DFT results

When a (1 1 0)-oriented L10 NiFe surface [P4/mmm, no. 123] (8.7 Å thick film) is calculated with WC (remark: doubtful), the spin polarization near the Fermi level is -49.76 %. When a 2D form of NaTiWO₄ is calculated with GGA-PBEsol (remark: doubtful: the average over energy may be far from the value at the Fermi level itself, and can even change the other way), the spin polarization near the Fermi level is 27.59 %. When a (1 1 0)-oriented Heusler Co₂MnSi surface [Fm3̄m, no. 225] (3.9 Å thick film) is calculated with LDA (remark: doubtful), the spin polarization near the Fermi level is 20.05 %. When a (101̄0)-oriented NiAs-type chromium antimonide surface (3.5 Å thick film) is calculated with GGA-PBE (remark: doubtful: a reported test of magnetic order or of stability may not show what is said of it), the spin polarization near the Fermi level is 31.45 %. We ran GGA-PBE on rhombohedral YTiO₃ [R3c, no. 161] (remark: doubtful: the average over energy may be far from the value at the Fermi level itself, and can even change the other way) and found that its spin polarization near the Fermi level is 78.40 %. We ran r²SCAN on Zn substituting for Au in Ni7Au [Fm-3m] (1 in 4) (remark: doubtful) and found that its spin polarization near the Fermi level is -75.25 % and its cell spin magnetic moment is 19.99 Bohr magnetons. We ran GGA-PBEsol on a (0001)-oriented trigonal CoIr₂ surface [P3̄m1, no. 164] (6.4 Å thick film) and found that its spin polarization near the Fermi level is 20.26 % and its largest on-site spin moment is 1.753 Bohr magnetons. We ran GGA-PBE on the point defect Ga_As in modderite (cobalt arsenide) (1/16 substitution) (remark: doubtful: the average over energy may be far from the value at the Fermi level itself, and can even change the other way) and found that its spin polarization near the Fermi level is 7.66 %. We ran LDA on the neutral point defect V_Fe in orthorhombic FeCoNi [Imm2, no. 44] (supercell of 27 atoms) and found that its spin polarization near the Fermi level is -29.57 % and its largest on-site spin moment is 2.482 Bohr magnetons. When a 2D form of PbO-type iron telluride (layer number N = 1) is calculated with rev-vdW-DF2, the spin polarization near the Fermi level is -3.95 % and the largest on-site spin moment is 1.843 Bohr magnetons. We ran PBE+D3(BJ) on a sheet of Fe3SSe2 [P3m1] (1 layer) (remark: doubtful: differences from other cells or methods may come from unequal k-meshes, smearings or other settings) and found that its spin polarization near the Fermi level is -7.40 %. When a (111) film of Ni3Fe (about 8 Å thick, with Pt for the outermost Ni) is calculated with optB88-vdW (remark: doubtful), the spin polarization near the Fermi level is -48.68 %.